Calculated properties

GaInSn [I4mm] by r²SCAN -> spectral width of the indefinite-permittivity range 0.00 eV, mean imaginary part of the interband dielectric function from 800 to 2500 nm 79
AuPd₁₄Zr [P4/mmm] by r²SCAN -> spectral width of the indefinite-permittivity range 0.00 eV, mean imaginary part of the interband dielectric function from 800 to 2500 nm 54
AgCuS2 [Pmmm] by r²SCAN -> spectral width of the indefinite-permittivity range 0.16 eV, mean imaginary part of the interband dielectric function from 800 to 2500 nm 8.4
BaPt₂Sb₂ [P4/nmm] by r²SCAN -> spectral width of the indefinite-permittivity range 0.00 eV, mean imaginary part of the interband dielectric function from 800 to 2500 nm 24
Pd₂Si₂Sr [P4/nmm] by r²SCAN -> spectral width of the indefinite-permittivity range 0.00 eV, mean imaginary part of the interband dielectric function from 800 to 2500 nm 37
CuRu₃Y₄ [P4/mmm] by r²SCAN -> spectral width of the indefinite-permittivity range 0.00 eV, mean imaginary part of the interband dielectric function from 800 to 2500 nm 36
Al₅MnRh₄ [P4/mmm] by r²SCAN -> spectral width of the indefinite-permittivity range 0.00 eV, mean imaginary part of the interband dielectric function from 800 to 2500 nm 33
PdSrZn₂ [R-3m] by r²SCAN -> spectral width of the indefinite-permittivity range 0.00 eV, mean imaginary part of the interband dielectric function from 800 to 2500 nm 25
CaLaY₂ [R3m] by r²SCAN -> spectral width of the indefinite-permittivity range 0.00 eV, mean imaginary part of the interband dielectric function from 800 to 2500 nm 38
La3PtIn [C2/m] by r²SCAN -> spectral width of the indefinite-permittivity range 0.00 eV, mean imaginary part of the interband dielectric function from 800 to 2500 nm 38
Ag₆Ga₄Mg [P-6m2] by r²SCAN -> spectral width of the indefinite-permittivity range 0.00 eV, mean imaginary part of the interband dielectric function from 800 to 2500 nm 43
LaNi₄Rh [Cmmm] by r²SCAN -> spectral width of the indefinite-permittivity range 0.00 eV, mean imaginary part of the interband dielectric function from 800 to 2500 nm 43
CoCuLaY [Amm2] by r²SCAN -> spectral width of the indefinite-permittivity range 0.00 eV, mean imaginary part of the interband dielectric function from 800 to 2500 nm 38
GeIr₃Y₄ [Pmm2] by r²SCAN -> spectral width of the indefinite-permittivity range 0.00 eV, mean imaginary part of the interband dielectric function from 800 to 2500 nm 41
Ru4AlSi3 [I4/mmm] by r²SCAN -> spectral width of the indefinite-permittivity range 0.00 eV, mean imaginary part of the interband dielectric function from 800 to 2500 nm 3.8
Ca₂Rh₃Y₂ [R-3m] by r²SCAN -> spectral width of the indefinite-permittivity range 0.00 eV, mean imaginary part of the interband dielectric function from 800 to 2500 nm 46
La₃N₆Ta₂ [I4/mmm] by r²SCAN -> spectral width of the indefinite-permittivity range 0.76 eV, mean imaginary part of the interband dielectric function from 800 to 2500 nm 1.5
CHf₂Zn₂ [R-3m] by r²SCAN -> spectral width of the indefinite-permittivity range 0.02 eV, mean imaginary part of the interband dielectric function from 800 to 2500 nm 39
LaMg2Al2 [I4/mmm] by r²SCAN -> spectral width of the indefinite-permittivity range 0.00 eV, mean imaginary part of the interband dielectric function from 800 to 2500 nm 35
Ca₂In₅Sn₅ [P-1] by r²SCAN -> spectral width of the indefinite-permittivity range 0.00 eV, mean imaginary part of the interband dielectric function from 800 to 2500 nm 72
ScY₄ [I4/mmm] by r²SCAN -> spectral width of the indefinite-permittivity range 0.00 eV, mean imaginary part of the interband dielectric function from 800 to 2500 nm 26
sodium thallide [Cmcm] by r²SCAN -> spectral width of the indefinite-permittivity range 0.00 eV, mean imaginary part of the interband dielectric function from 800 to 2500 nm 35
GaNiY [Pnma] by r²SCAN -> spectral width of the indefinite-permittivity range 0.00 eV, mean imaginary part of the interband dielectric function from 800 to 2500 nm 39
Co₂PPd [Cmcm] by r²SCAN -> spectral width of the indefinite-permittivity range 0.00 eV, mean imaginary part of the interband dielectric function from 800 to 2500 nm 35